First-principles data

AlN (aluminium nitride), substitutional Ir on the Al site (Ir<sub>Al</sub>), charge +1, spin 1/2, about C1 symmetry, nucleus: N with 3 Al at 1.89 to 1.92 Å and 1 Ir at 1.98 Å, 1.98 Å from the atom with the most spin; HSE06; p-projected spin magnetization within the atom's PAW sphere 0.041 electrons
monoclinic zirconium(IV) oxide (space group P2<sub>1</sub>/c), defect pair of substitutional Ga on the Zr site and substitutional F on the O site (Ga<sub>Zr</sub>–F<sub>O</sub>), charge +1, spin 1/2, on the O site with 3 Zr at a mean 2.09 Å, about C1 symmetry, nucleus: O with 1 Ga at 2.12 Å and 2 Zr at 2.30 to 2.33 Å, with the most spin; HSE06 (remark: a lower, rearranged state exists); p-projected spin magnetization within the atom's PAW sphere 0.707 electrons
alpha-Al2O3 (space group R-3c), Y on Al's site next to Y on Al's site, charge +1, spin 1/2, about C1 symmetry, nucleus: O with 3 Al at 1.88 to 2.01 Å and 1 Y at 2.51 Å, with the most spin; HSE06; p-projected spin magnetization within the atom's PAW sphere 0.506 electrons
HfZrO4 (space group Pc), Pt on Hf's site, polar orthorhombic phase, Hf and Zr in alternate (001) planes, charge -1, spin 1/2, about C1 symmetry, nucleus: O with 1 Pt at 2.07 Å, 2 Zr at 2.18 to 2.27 Å and 1 Hf at 2.26 Å, 2.07 Å from the atom with the most spin; HSE06; p-projected spin magnetization within the atom's PAW sphere 0.008 electrons
MgO (magnesium monoxide), defect pair of a Mg-site vacancy and substitutional Na on the Mg site (V<sub>Mg</sub>–Na<sub>Mg</sub>), charge 0, spin 3/2, about Cs symmetry, nucleus: O with 6 Mg at 2.07 to 2.14 Å, 2.8 Å from the atom with the most spin; HSE06; p-projected spin magnetization within the atom's PAW sphere 0.054 electrons